ωB97X-D3(BJ) run on VCl4 + SiH4 → V(SiH3)Cl3 + HCl (silylation, gas phase) finished: distance between the V and Cl atoms of the reacting bond in the first reactant = 2.12 Å, BO_Mayer(V–Cl) of the reacting bond in reactant 1 = 1.20, first reactant's Hirshfeld charge on vanadium = 0.34 e, second reactant's reacting H–Si bond length = 1.48 Å, MBO(H–Si) for the reacting bond in the second reactant = 0.96